Computed values

compound, symmetry, system, method, result
orthorhombic Ti₃WPd₂, No. 65, pressure: 4.5 GPa, HSE, V/N 15.2 Å³ per atom
trigonal MgCd₂S₂Te, No. 156, pressure: 6 GPa, AM05, V/N 24.7 Å³ per atom
trigonal MoWSi₂C₄, No. 156, -, HSE, lowest optical phonon frequency at Γ (imaginary shown as negative) 70.41 cm-1
Sr6HfO8, Fm-3m, -, GGA-PBEsol, formation energy -3.00 eV atom⁻¹